First-principles data

B3LYP-D4/C-PCM run on first transition state in the aqueous cleavage of the Zn-O bond of Zn(OH)(H2O)2-OGa(OH)2(H2O) (a cluster model of an oxide of In, Ga, Zn or Sn, such as IGZO or ITO) by HF2⁻, 3 further explicit waters, etchant at 1 mol/L, a path on which the metal first binds the new group; at this point: Zn-F forms finished: length of the Zn–O bond to the leaving group = 1.982 Å, unsigned wavenumber of the imaginary mode = 109 cm-1, bond-forming Zn–F distance = 2.569 Å, angle θ between the incipient bond and the bond to the leaving group (LG) = 68 degrees
ωB97X-D3(BJ) run on gaseous TaEtCl3⁻, triplet, anion of: trichloro(ethyl)tantalum (remark: a ground state's spin is unsure) finished: net atomic charge of tantalum in the Hirshfeld scheme = 0.33 e, Hirshfeld fragment charge of C2H5 = -0.31 e, Hirshfeld net atomic charge on each chlorine = -0.34 e, Hirshfeld Nα − Nβ for the Ta atom = 1.59, Hirshfeld spin population on the ethyl ligand = 0.10, Hirshfeld spin population per Cl atom = 0.10
r2SCAN+rVV10 run on Hf(NMe2)4 adsorbed on hydroxylated monoclinic HfO2(-111), with 2.3 terminal OH, 2.3 bridging OH and 2.3 H2O per nm², coverage 0.76 per nm², reacted: split into HfC6H19N3 (with H from the surface, on Hf and O) and C2H7N (with H from the surface, unbound), 1 Hf-N bond opened (remark: not checked against measurements; other products may be lower) finished: reactive adsorption energy from the gas (negative if exothermic) = -4.08 eV
harmonic transition-state theory on RPBE//rev-vdW-DF2 run on the reaction Al(acac)I* → AlI* + acac* on Al/Rh-terminated RhAl(110), acac: acetylacetonate (remark: a pose with a barely broken bond is lower) finished: lg(k_fwd/s⁻¹) at 200 °C = -5.8, lg(k_fwd/s⁻¹) at 300 °C = -2.4, lg(k_fwd/s⁻¹) at 400 °C = -0.1
B2GP-PLYP-D3(BJ)//ωB97X-D3(BJ) run on gas-phase dissociative ionization e⁻ + RuCpEt → RuEt + Cp⁺ + 2 e⁻ (remark: not checked against measurements; a species has a lower, rearranged form) finished: 0 K thermochemical limit for the reaction = 12.72 eV
r2SCAN+rVV10 run on amorphous Si₄₄N₆₂H₂₆ (a model of SiN:H at 20 at.% H concentration), reaction Si-N + H2 → Si-H + H-N of one molecule with one Si-N bond, at one 1.78 Å bond picked for a low product, with the attacked Si bonded to 4 N, and the leaving N to 3 Si at angles of 124° and 124° to the bond (remark: the glass is a bond-switching model) finished: change in zero-point energy on forming the prereaction complex from the gas-phase molecule and the empty glass = 0.12 eV, ZPE(products) − ZPE(free reactant molecule) − ZPE(empty glass) = 0.29 eV
transition-state theory on r2SCAN+rVV10 run on Nb(110) with 0.8 F per nm² on its terrace, etch step *NbO + *F → NbOF(g) (the Nb is an adatom, and takes F from the terrace), 1.23 nm² cell (remark: not checked against measurements; the products lie above the transition state) finished: log10 of the first-order rate constant k (s⁻¹) for crossing the barrier at 25 °C = -0.7, log10 of the first-order rate constant k (s⁻¹) for crossing the barrier at 250 °C = 5.2, log10 of the first-order rate constant k (s⁻¹) for crossing the barrier at 600 °C = 8.3
ωB97M-V//r2SCAN+rVV10 run on amorphous Al₂O₃ film surface with an areal OH density of 7.2/nm², reaction O-H* + HfI4 → O-HfI3* + HI, 1.11 nm² cell (remark: not checked against measurements; one patch of a glass that a learned potential made; other bonds change too; the slab has a lower form) finished: reaction energy from the separated reactants to the adsorbed products = -1.77 eV, overall reaction energy, separated reactants to separated products = -1.24 eV, product desorption energy = 0.53 eV
hybrid DFT (HSE06) run on SiO₂/4H-SiC structure (polar faces) after nitridation, Si atom (bonded to 4 C at 1.85 to 1.91 Å; 3.6 Å from the defect's centre; 5.7 Å into the 4H-SiC from the interface at the Si face (0001) of 4H-SiC) at interstitial H (charge -1; 7.1 Å into the 4H-SiC from the interface at the C face (000-1) of 4H-SiC) in a stack (remark: one small model of the interface) finished: q_IAO(Si) in the ground state = 1.06 e
ωB97M(2)//PBE0-D3(BJ) run on gas-phase reaction BBr3 → BBr2 + Br (remark: not checked against measurements) finished: bond dissociation energy at 298 K (as an enthalpy) = 415.6 kJ/mol
rev-vdW-DF2 on r2SCAN+rVV10 geometries run on one Zn atom on free-standing monolayer 1H-MoS2 with two neighbouring S vacancies in the upper face (remark: not checked against measurements; assumes that the spin changes freely) finished: out-of-plane diffusion barrier across the sheet from the top side, from the landing site = 3.52 eV, through-layer migration barrier for an atom landing on the lower face, relative to its landing site = 3.15 eV
DD-RSH-CAM run on hexagonal gallium nitride, manganese-for-gallium substitution (remark: this method missed its lab check on levels) finished: E_ZPL (electron capture, initial charge 0) = 2.05 eV, structural relaxation energy after a defect of charge 0 captures an electron = 0.64 eV, mean energy of the phonons coupled to electron capture by a center of charge 0 = 79 meV, S (Huang–Rhys, lower bound) for e⁻ capture at q = 0 = 8.1, classical electron capture barrier for charge state 0 = 0.78 eV, emission peak energy for radiative electron capture in charge state 0 = 1.41 eV
harmonic transition-state theory on RPBE//rev-vdW-DF2 run on CCHCHC(a) → CCHCC(a) + H(a) on the Mo(110) facet finished: lg(k_fwd/s⁻¹) at 200 °C = 2.9, lg(k_fwd/s⁻¹) at 300 °C = 4.7, lg(k_fwd/s⁻¹) at 400 °C = 5.9, log10 of the reverse rate constant in s⁻¹ at 300 °C, per site at unit coverages = 4.2
optB88-vdW//PBE0-D3(BJ) run on gas-phase reaction Al(N(CH3)2)2Cp → Al(N(CH3)2)(CH3N)Cp + CH3 (remark: not checked against measurements) finished: reaction enthalpy at 298 K = 330.0 kJ/mol
rev-vdW-DF2 run on solid Li2(hmds)2(C4H10O)2 (C4H10O has SMILES CCOCC), molecular crystal, space group P-4n2, 2 formula units per primitive cell finished: mass density = 1.033 g cm⁻³, lattice constant a = 9.641 Å, lattice constant c = 16.707 Å
DFT (r2SCAN) run on amorphous In-Ga-Zn oxide (In:Ga:Zn = 5:1:6), Zn atom (with a share of the trapped electrons; neighbours O at 1.90, 1.93 and 2.05 Å; nearest metal In at 2.64 Å; 4.1 Å from the defect) at interstitial H (charge -1; as a hydroxyl; nearest metals Zn at 2.1 Å, In at 2.4 Å, Zn at 2.5 Å, Zn at 2.6 Å and Zn at 2.9 Å) (remark: such values missed their lab check; a learned potential made the glass; the structure isn't a minimum in HSE06; it may ionize in a larger cell; metals trap two of the electrons, and in HSE06 such forms are almost never as stable as charge +1; includes a lasting rearrangement of the glass) finished: nuclear quadrupole coupling constant C_Q of ⁶⁷Zn = -20.8 MHz, quadrupolar asymmetry = 0.67